First-principles data

* orthorhombic GeS(100) on an orthorhombic PbZrO3(011) substrate: r²SCAN+rVV10 with HSE06 band edges valence band offset E_v(film) − E_v(substrate) 1.31 eV, conduction band offset E_c(film) − E_c(substrate) -0.536 eV
* P63/mmc MoS2(0001) on R-3m NaScO2(0001): r²SCAN+rVV10 with HSE06 band edges valence band offset E_v(film) − E_v(substrate) -0.384 eV, conduction band offset E_c(film) − E_c(substrate) -4.72 eV